First-principles data

Within binary-encounter-Bethe (BEB) theory on Hartree-Fock orbitals with an ωB97M-V threshold, gaseous S(OH)2 (name: dihydroxosulfur) (remark: this method missed its lab check) is found to have a peak total electron-impact ionization cross section of 6.72 Å². gaseous WCp(CO)2 (name: dicarbonyl(cyclopentadienyl)tungsten) was studied in binary-encounter-Bethe (BEB) theory on G0W0 levels//ωB97X-D3(BJ) (remark: not checked against measurements; a ground state's spin is unsure), where its peak total electron-impact ionization cross section equals 24.1 Å² and its electron energy at the peak of the ionization cross section equals 74 eV. gaseous NbO (name: niobium monoxide) was studied in binary-encounter-Bethe (BEB) theory on G0W0 levels//ωB97X-D3(BJ) (remark: not checked against measurements), where its peak total electron-impact ionization cross section equals 7.90 Å² and its electron energy at the peak of the ionization cross section equals 65 eV. gaseous SnH3(tBu) (name: (tert-butyl)trihydridotin) was studied in binary-encounter-Bethe (BEB) theory on G0W0 levels//ωB97X-D3(BJ) (remark: this method missed its lab check), where its peak total electron-impact ionization cross section equals 17.2 Å². gaseous SiH2(NEt2) (name: (diethylamido)dihydridosilicon) was studied in binary-encounter-Bethe (BEB) theory on Hartree-Fock orbitals with an ωB97M-V threshold (remark: this method missed its lab check), where its peak total electron-impact ionization cross section equals 16.8 Å². Within binary-encounter-Bethe (BEB) theory on Hartree-Fock orbitals with an ωB97M-V threshold, gaseous InH2(NEt2) (name: (diethylamido)dihydridoindium) (remark: this method missed its lab check) is found to have a peak total electron-impact ionization cross section of 17.9 Å². Within binary-encounter-Bethe (BEB) theory on G0W0 levels//ωB97X-D3(BJ), gaseous GeMe3(SiCl3) (name: trimethyl(trichlorosilyl)germane) (remark: this method missed its lab check) is found to have a peak total electron-impact ionization cross section of 26.3 Å². gaseous Al(vinyl)Cl2 (name: dichloro(vinyl)aluminium) was studied in binary-encounter-Bethe (BEB) theory on Hartree-Fock orbitals with an ωB97M-V threshold (remark: this method missed its lab check), where its peak total electron-impact ionization cross section equals 13.2 Å². gaseous Rh(iPr-amd)(CO) (name: carbonyl(N,N'-diisopropylacetamidinato)rhodium) was studied in binary-encounter-Bethe (BEB) theory on G0W0 levels//ωB97X-D3(BJ) (remark: not checked against measurements), where its peak total electron-impact ionization cross section equals 38.4 Å² and its electron energy at the peak of the ionization cross section equals 75 eV. Within binary-encounter-Bethe (BEB) theory on G0W0 levels//ωB97X-D3(BJ), gaseous In(EtCp)Me2 (name: (ethylcyclopentadienyl)dimethylindium) (remark: this method missed its lab check) is found to have a peak total electron-impact ionization cross section of 29.9 Å². gaseous Fe(CO)4(OH2) (name: aquatetracarbonyliron) was studied in binary-encounter-Bethe (BEB) theory on G0W0 levels//ωB97X-D3(BJ) (remark: not checked against measurements), where its peak total electron-impact ionization cross section equals 19.0 Å² and its electron energy at the peak of the ionization cross section equals 96 eV. gaseous WF5(OiPr) (name: pentafluoro(isopropoxo)tungsten) was studied in binary-encounter-Bethe (BEB) theory on G0W0 levels//ωB97X-D3(BJ) (remark: not checked against measurements), where its peak total electron-impact ionization cross section equals 19.1 Å² and its electron energy at the peak of the ionization cross section equals 100 eV.